Computed values

Task: estimate the r2SCAN result for titanium substitution for nickel at the NiGe(101)/Ge(111) interface (1.79×10¹⁴ cm⁻²) (remark: an idealized interface; this method failed its lab check).
Answer: segregation energy (from the interior of NiGe) -0.70 eV